compound	symmetry	method	interband ε2 (0.5 eV)	interband ε2 (0.75 eV)	interband ε2 (1 eV)	interband ε2 (1.25 eV)	interband ε2 (1.5 eV)	interband ε2 (2 eV)
monoclinic Ni$_2$Mg$_3$Y$_2$	C2/m	DFT-r2SCAN	94	56	36	24	20	13